crystal, space group, system, method, remark, highest optical phonon frequency at Γ [1/cm]
trigonal GeSi6C, "P3m1, #156", -, r²SCAN, without LO-TO splitting, 645
orthorhombic FrK3Br4, "Cmmm, #65", -, PBEsol, without LO-TO splitting, 129
rhombohedral barium fluorogermanate, "R-3, #148", -, PET-MAD-S 1.6 (machine-learned potential), without LO-TO splitting, 617
orthorhombic CdZn3Se4, "Pmm2, #25", -, r²SCAN, without LO-TO splitting, 222
tetragonal Ti3Au, "P4/mmm, #123", -, HSE06, without LO-TO splitting, 264
trigonal Hg2Zn4S3Se3, "P3m1, #156", +1% [0001] uniaxial strain, PET-OMAD-S (machine-learned potential), without LO-TO splitting, 322
trigonal Mo6Sn2O, "P-3m1, #164", -, PBEsol, without LO-TO splitting, 405
RbK2ScCl6, R-3, -, r²SCAN, without LO-TO splitting, 282
orthorhombic InAlAsSb, "P222_1, #17", -, HSE06, without LO-TO splitting, 333
monoclinic ZnInCd3, "Cm, #8", in the unit cell of ZnInGa3, PET-OMAD-S (machine-learned potential), without LO-TO splitting, 283
orthorhombic Y2IrSi, "Amm2, #38", -2% [001] uniaxial strain, PET-OMat-S (machine-learned potential), without LO-TO splitting, 314
tetragonal MnFe2ZnN, "P4/mmm, #123", -, HSE06, without LO-TO splitting, 709